Calculated properties

formula; case; theory; remark; initial-state indium 1s core-electron binding energy minus its mean value in the film without defects [eV]; ΔEB(In 1s, initial state) with respect to the same site in the defect-free cell [eV]
InGaZnO4 (amorphous, low density, 5.24 g/cm³); "In atom (bonded to 5 O; 3.00 Å from the defect) at an O vacancy holding two H (charge 0; as two H on metals; the missing O was bonded to 2 Ga and 1 Zn; nearest metals Zn at 1.7 Å, Ga at 2.0 Å, Ga at 2.7 Å, Zn at 2.8 Å and Zn at 3.5 Å)"; DFT (r2SCAN); "not checked against measurements; a learned potential made the glass; includes a lasting rearrangement of the glass; with the core hole its sign may differ"; 0.35; 0.00